PBE run on AlB2-type TiB2 (space group P6/mmm), -1.5% biaxial strain in the (0001) plane finished: density of states within about 0.2 eV of the Fermi level = 0.125 states/eV per atom